Calculated properties

Compound; Symmetry; Case; Theory; Surface energy σ [J/m²]
BaSr8Ca4(100); I4/m; 14.8-Å-thick slab; SevenNet-l3i5 (machine-learned potential); 0.18